First-principles data

crystal & system & functional & remark & stable charge with the Fermi level at the VBM of β-Ga2O3 [e] & stable charge with the Fermi level at the CBM of β-Ga2O3 [e] \\
\hline
oxygen vacancy near the a-Al$_{2}$O$_{3}$/β-Ga$_{2}$O$_{3}$($\bar{2}$01) interface & z = 1.4 Å into amorphous Al$_{2}$O$_{3}$, with z = 0 at interface 1 & HISS & one site in one model; shallow levels aren't counted; a lower structure may be missing & 2 & 0.00 \\
complex of one oxygen vacancy and 2 fluorine atoms near the interface of amorphous SiO$_{2}$ with the β-Ga$_{2}$O$_{3}$($\bar{2}$01) substrate & interface 1, 1.0 Å deep in β-Ga$_{2}$O$_{3}$ & HISS & one site in one model; shallow levels aren't counted & 1 & 0.00 \\